First-principles data

## C2H4 on Si-terminated h-MoSi2(10-11)
rev-vdW-DF2 results
remark: this method missed its lab check on binding energies
harmonic free energy of adsorption at 10 Pa (200 °C): -0.17 eV
harmonic free energy of adsorption at 10 Pa (300 °C): 0.09 eV
harmonic free energy of adsorption at 10 Pa (400 °C): 0.34 eV

## clean Ru(0001), reaction [C2F3O2]* + Ru(EtCp)2 → EtCp* + [C2F3O2]Ru(EtCp)* (Ru(EtCp)2 = bis(ethylcyclopentadienyl)ruthenium) at a full inhibitor layer of CF3COOH (bound by CF3COOH → C2O2F3* + ½ H2; 6.3 per nm²), less one molecule per cell,, 1.57 nm² surface unit cell
rev-vdW-DF2//r2SCAN+rVV10 results
remark: not checked against measurements; from a constrained structure, not a true saddle
transition-state energy (relative to the separated reactants): 5.24 eV
activation barrier (from the adsorbed state): 6.08 eV

## rutile TiO2 with 2 Gd for Ti and 1 O vacancy in 8 formula units, lowest arrangement found, stress-free, space group C2, the ideal rutile cell's axes a ≤ b, single domain at 0 K and fixed strain
LDA results
remark: the same calculation in r2SCAN+rVV10 missed its lab check; undoped rutile TiO2 comes out much too soft
mean static permittivity: 34.3
static permittivity along a: 26.7
static permittivity along b: 26.7
static permittivity along c: 49.6

## 4H-SiC (P6_3mc), V_Si-Te_Si pair, in the most stable geometry along its diffusion pathway
HSE results
remark: not checked against measurements
relaxation volume (charge -2, Fermi level at the valence band top): 5.1 Å³
relaxation volume (charge -2, Fermi level at the conduction band bottom): 4.4 Å³

## first transition state in the aqueous cleavage of the Si-Sb bond of SiH2(OH)-SbH2 (a cluster model of antimony-doped silicon) by HF2⁻, 3 further explicit waters, etchant at 1 mol/L, associative path; at this point: Si-F forms
B3LYP-D4/C-PCM results
remark: the vibrations don't confirm a saddle
Si-Sb distance (bond to the leaving group): 2.600 Å
magnitude of the imaginary frequency: 17 cm-1
Si-F distance (forming bond): 2.416 Å
angle between the forming bond and the bond to the leaving group: 78 degrees

## gaseous CS, name: carbon monosulfide
binary-encounter-Bethe (BEB) theory on Hartree-Fock orbitals with an ωB97M-V threshold results
remark: not checked against measurements
total electron-impact ionization cross section at 12 eV: 0.112 Å²
total electron-impact ionization cross section at 15 eV: 0.991 Å²
total electron-impact ionization cross section at 20 eV: 2.31 Å²
total electron-impact ionization cross section at 30 eV: 3.97 Å²
total electron-impact ionization cross section at 50 eV: 5.17 Å²
total electron-impact ionization cross section at 70 eV: 5.31 Å²

## alpha-Al2O3 (R-3c), Si on O's site, charge +4, Si relaxed off the site, like an interstitial beside a vacancy, no free-carrier scattering, 1e20 defects/cm³, averaged over directions
PBEsol (partly with r2SCAN force constants) + T-matrix and Boltzmann transport results
remark: the same calculation in r2SCAN missed its lab check on dopants that give free carriers; the defect's scattering is probably a little low
lattice thermal conductivity at 200 K: 36.1 W/(m K)
lattice thermal conductivity at 400 K: 18.0 W/(m K)
lattice thermal conductivity at 600 K: 12.8 W/(m K)

## low-density a-InGaZnO4 (ρ = 4.75 g/cm³), O atom (neighbours Zn at 1.92 Å (which has 4 O), Zn at 1.94 Å (4 O), In at 2.04 Å (5 O)), melt-quench model no. 1, without defects, 1 eV smearing, energy calibration from the experimental ZnO peak position
r2SCAN with half a core hole results
remark: not checked against measurements; a learned potential made the glass
peak cross-section of the O K-edge absorption (1st of 3 peaks): 0.83 Mb
peak cross-section of the O K-edge absorption (2nd of 3 peaks): 1.03 Mb
peak cross-section of the O K-edge absorption (3rd of 3 peaks): 0.57 Mb

## Ge (Fd-3m), antimony at a substitutional germanium site at the extrinsic stacking fault on the (111) plane, charge state +1, relative to its bulk site
r2SCAN (VASP) results
remark: not checked against measurements
site energy (1.2 Å from the fault's middle, in cubic stacking): -0.024 eV
site energy (2.0 Å from the fault's middle, in hexagonal stacking): -0.054 eV
site energy (4.5 Å from the fault's middle, in hexagonal stacking): -0.050 eV
site energy (5.3 Å from the fault's middle, in cubic stacking): -0.023 eV
site energy (8.6 Å from the fault's middle, in cubic stacking): -0.001 eV

## amorphous Si3N4 with 4.3×10¹⁴ cm⁻² NH2 and 4.3×10¹⁴ cm⁻² NH, reaction C11H19O2* + H2 → Hthd + H* at a full inhibitor layer of 2,2,6,6-tetramethyl-3,5-heptanedione (enol) (bound by Hthd + NH2* → C11H19O2* + NH3; 1.7 per nm²), 1.16 nm² slab cell, gas phase at 10 Pa
transition-state theory on HSE06-D3(BJ)//r2SCAN+rVV10 results
remark: r2SCAN+rVV10 missed its lab check on layers' densities and losses; crowded by its periodic images; its edge-sharing tetrahedra may be unusually reactive; one patch of a glass that a learned potential made; the slab has a lower form
log10 of the reverse rate constant in s⁻¹ (250 °C): -2.9
log10 of the reaction probability per collision (250 °C): -22.3

## a single Cu adatom on W(110) with Bi in a quarter of its top layer
transition-state theory on RPBE with r2SCAN+rVV10's prefactor results
remark: not checked against measurements; the adatom is metastable, as it's lower once it enters or rearranges the surface; probably depends on the cell's size; the added element's arrangement is assumed; the prefactor is assumed, and may be tenfold off
rate per path of exchange with a surface atom (25 °C): 0.24 s⁻¹
rate per path of exchange with a surface atom (100 °C): 120 s⁻¹
rate per path of exchange with a surface atom (250 °C): 140000 s⁻¹
rate per path of exchange with a surface atom (400 °C): 7.2e+06 s⁻¹

## Si-I, Si_i-Sn_Si pair, net magnetization 1 μB (q = +1), 0 μB (q = 0), metastable geometry for q = +1
HISS + one-dimensional multiphonon theory with HSE06 coupling results
remark: one charge is never the lowest (negative U); it has rearranged away from the named sites; the pair isn't bound at some charges; one vibration describes it poorly; from an extrapolated curve; such values missed their lab check badly, and real capture can be far faster
direct multiphonon capture cross-section at 300 K (hole capture at charge 0): 1.1e-18 cm²

## polar orthorhombic (space group No. 29) HfO2 co-substituted with Al (12.5% of cation sites) and Ti (6.25% of cation sites) plus compensating O-site vacancies (3.12% of O sites), unstressed, one Hf26Al4Ti2O62 special quasi-random structure, single-domain, long axis labelled 1, positive 3 along the polarization relative to the fluorite parent phase
GGA-PBEsol results
remark: not checked against measurements; the polar phase is strongly distorted
elastic constant C44: 65 GPa
elastic constant C55: 35 GPa
elastic constant C66: 80 GPa

## the reaction CHCHCHCHCHO* + O* → CHCHCCHCHO* + OH* on Cu(111)
optB88-vdW//rev-vdW-DF2 results
remark: not checked against measurements
reaction energy (each species adsorbed separately): -0.10 eV

## product complex of the gas-phase protolysis Cu(iPr-amd) + CH3OH → Cu(CH3O) + HiPr-amd, singlet; HiPr-amd: N,N'-diisopropylacetamidine, iPr-amd: N,N'-diisopropylacetamidinate
ωB97M-V//ωB97X-D3(BJ) results
remark: not checked against measurements
enthalpy at 298 K relative to the separated reactants: -134.8 kJ/mol

## tantalum atom replacing hafnium in a free-standing 1T-HfS2 monolayer
r2SCAN+rVV10 results
remark: such values missed their lab check
transition level above valence band (+1/0): 1.15 eV
transition level below conduction band (+1/0): 0.47 eV
transition level relative to the vacuum level (+1/0): -5.56 eV
transition level above valence band (0/-1): 1.64 eV
transition level below conduction band (0/-1): -0.01 eV
transition level relative to the vacuum level (0/-1): -5.07 eV

## a-In-Zn-O (cation ratio In:Zn = 5:1), In atom (bonded to 5 O and 1 H; to 5 O without the defect; 1.98 Å from the defect) at an O vacancy holding one H (charge +1; as H on metal; the missing O was bonded to 4 In; nearest metals In at 2.2 Å, In at 2.3 Å, In at 2.5 Å, In at 2.7 Å and Zn at 2.9 Å)
r²SCAN results
remark: not checked against measurements; a learned potential made the glass; without the cell's charged background, about 0.2 eV higher per unit of positive charge; with the core hole its sign may differ
initial-state In 1s binding-energy shift (relative to its element's mean in the defect-free film): 0.51 eV
initial-state In 1s binding-energy shift (relative to the same atom without the defect): 0.49 eV

## alpha-quartz SiO2 (P3_221), Ag_i, net magnetization 1 μB (q = 0), 0 μB (q = -1), metastable geometry for q = -1
HISS + one-dimensional multiphonon theory with HSE06 coupling results
remark: one charge is never the lowest (negative U); near or past the s-wave limit, so it only shows fast capture; such values missed their lab check badly, and real capture can be far faster
direct multiphonon capture cross-section at 300 K (electron capture at charge 0): 2.1e-14 cm²

## one antimony atom on an unsupported 1H-phase MoTe2 monolayer with one tellurium vacancy on the upper side, deposited from above, final relaxed position, 62 atoms in the periodic sheet
r2SCAN+rVV10 results
highest filled level relative to the vacuum (on the atom's side): -5.10 eV
lowest empty level relative to the vacuum (on the atom's side): -4.89 eV

## gaseous Ga(CF3)Cl2
PBE0-D3(BJ) results
Ga-C distance (centre to ligand): 2.012 Å
Ga-Cl distance (centre to ligand): 2.107 Å
intrinsic atomic orbital charge on the central Ga: 0.81 e
Bader charge on the central Ga: 1.52 e

## MoBr4* + B* → MoBr3* + BBr* on Mo(110)
r2SCAN+rVV10//rev-vdW-DF2 results
remark: the same calculation in rev-vdW-DF2 missed its lab check; only an estimate, as no saddle converged; a reactant or product has no intact minimum; further bonds break past the saddle
activation barrier from the separately adsorbed reactants: 0.98 eV

## free pair of neutral scandium and selenium atoms, most stable electronic state found
scalar-relativistic r2SCAN results
energy of the next electron configuration found above the lowest (0.45 Å apart): 0.03 eV
energy of the next electron configuration found above the lowest (0.5 Å apart): 0.74 eV
energy of the next electron configuration found above the lowest (0.6 Å apart): 0.75 eV
energy of the next electron configuration found above the lowest (0.7 Å apart): 0.71 eV
energy of the next electron configuration found above the lowest (0.9 Å apart): 0.49 eV
energy of the next electron configuration found above the lowest (1 Å apart): 0.80 eV

## GaN (P63mc), ordered alloy with Al on 1 of 8 Ga sites, wurtzite structure, neutral Ga7AlN8 cell of symmetry P3m1, in shear on (10-10) along [-12-10], other stresses relaxed
r²SCAN results
volume change (at 1.4% shear strain): 0.0 %
volume change (at 3.5% shear strain): 0.0 %
volume change (at 7% shear strain): -0.1 %
volume change (at 10.5% shear strain): -0.3 %
volume change (at 14% shear strain): -0.5 %
volume change (at 17.5% shear strain): -0.9 %

## HfO2 (Pca21), interstitial N
DD-RSH-CAM results
remark: a lower state may be missing; a charge may not be stable; this method missed its lab check
transition level above valence band (+3/+2): 2.17 eV
transition level below conduction band (+3/+2): 4.93 eV
transition level above valence band (+2/+1): 2.22 eV
transition level below conduction band (+2/+1): 4.88 eV